Simulation summary

## B5AsP4(100) surface (I-4m2)
r2SCAN+rVV10 results
surface energy: 2.2 J/m2